r²SCAN run on Mg2Te2O7 (Cm) finished: highest polar longitudinal frequency = 854 cm-1